DFT results

Task: estimate the PBEsol result for calcium lead zirconium oxide (CaPbZr2O6) in Pmm2, orthorhombic (remark: doubtful).
Answer: mean electron effective mass 0.88 m_e

Q: What does LDA give for indium scandium gallium oxide (InSc2GaO6) in R3, rhombohedral?
A: The mean electron effective mass is 0.43 m_e.

Q: What does LDA give for a freestanding sheet of SnGe3O4 (remark: doubtful: it relaxed to a cell whose proportions differ from the given one's by over 8%)?
A: The mean electron effective mass is 0.79 m_e.

Task: estimate the PW91 result for a freestanding sheet of BAs in P3m1, trigonal (4-layer-thick film).
Answer: mean electron effective mass 0.29 m_e

Task: estimate the rev-vdW-DF2 result for a sheet of α-GeSe in Pnma (3 layers) (remark: doubtful).
Answer: mean electron effective mass 1.65 m_e

Task: estimate the LDA result for a freestanding sheet of tetragonal CuI (5-layer-thick film).
Answer: mean electron effective mass 0.21 m_e

Q: What does PBE give for CsScMoWO8 in P3m1?
A: The mean electron effective mass is 1.27 m_e.

Task: estimate the PBE result for GeCSi4 in C2221, orthorhombic.
Answer: mean electron effective mass 0.25 m_e

Task: estimate the RPBE result for ScGaIn2O6 in R3.
Answer: mean electron effective mass 0.30 m_e

Q: What does r2SCAN give for potassium thallium silver selenide (KTlAg6Se4) in Cm, monoclinic?
A: The mean electron effective mass is 0.27 m_e.

Task: estimate the PBE result for Bi3AsAl4O12 in R3m.
Answer: mean electron effective mass 0.41 m_e

Q: What does optB88-vdW give for WMoSSe3 in Cm, monoclinic (remark: doubtful)?
A: The mean electron effective mass is 0.61 m_e.

Q: What does r2SCAN give for In4PAs3 in Pm, monoclinic?
A: The mean electron effective mass is 0.03 m_e.

Q: What does LDA give for barium strontium zirconium oxide (BaSrZr2O6) in Imm2, orthorhombic?
A: The mean electron effective mass is 0.63 m_e.

Task: estimate the rev-vdW-DF2 result for Ge2PBr in Pmn21, orthorhombic.
Answer: mean electron effective mass 0.37 m_e

Q: What does LDA give for a freestanding sheet of W2S3Se in Cm, monoclinic (3-layer-thick film) (remark: doubtful)?
A: The mean electron effective mass is 0.57 m_e.

Q: What does revPBE give for YSc2AlN4 in Cm?
A: The mean electron effective mass is 0.27 m_e.

Q: What does SCAN give for YBiAlGaO6 in R3, rhombohedral?
A: The mean electron effective mass is 0.47 m_e.

Q: What does PBE give for ScInGa2O6 in R3?
A: The mean electron effective mass is 0.27 m_e.

Q: What does PBE+D3(BJ) give for ZrBr4 in P2/c (remark: doubtful)?
A: The mean electron effective mass is 2.83 m_e.

Q: What does PBEsol give for gallium gold sulfide (GaAuS3) in Cc, monoclinic?
A: The mean electron effective mass is 0.67 m_e.

Q: What does PBEsol give for a freestanding sheet of BiSb3SeSTe4?
A: The mean electron effective mass is 0.09 m_e.

Task: estimate the RPBE result for Ga4Al4N2As5P in Cm, monoclinic.
Answer: mean electron effective mass 0.10 m_e

Task: estimate the PBEsol result for Mg2CdZnSO3 in Pm, monoclinic.
Answer: mean electron effective mass 0.22 m_e